Calculated properties

| compound | space group | theory | remark | energy relative to the composition-weighted average of Pb$_{2}$Sn$_{2}$Se$_{3}$Te and Pb$_{2}$Sn$_{2}$S$_{3}$Te in their Pmmm forms [meV per atom] |
|---|---|---|---|---|
| ordered PbSnSeS$_{0.5}$Te$_{0.5}$ | Pmmm, no. 47 | r2SCAN+rVV10 | doubtful: the cell and its end members may not have kept one structure | 1.291 |